DFT results

r2SCAN+rVV10 run on TiBr4 adsorbed on the clean, buckled-dimer Si(100)-p(2×2) surface, coverage 0.85 × 10¹⁴ cm⁻², molecular state (remark: partly dissociated, with a bond stretched by over 18%; the gap nearly closes, so it's sensitive to the cell and method; at best metastable, as a reacted form is lower in r2SCAN+rVV10) finished: adsorption-induced vacuum level shift = -0.17 eV, absolute value of the Hirshfeld magnetic moment on the adsorbate = 1.06 μ_B